Calculated properties

Solute Pd atoms in trimolybdenum silicide (Pm-3n) (rich limits set by the pure elements or spontaneous vacancies, ignoring other compounds) was studied in r²SCAN (remark: this method missed its lab check; this route is in doubt), where its equilibrium activation energy for diffusion by the Mo vacancy mechanism, relative to its most stable site (Mo-rich limit) equals 5.45 eV and its activation energy for Mo-vacancy-mediated diffusion at equilibrium under Si-rich conditions, referenced to the most stable site equals 3.73 eV.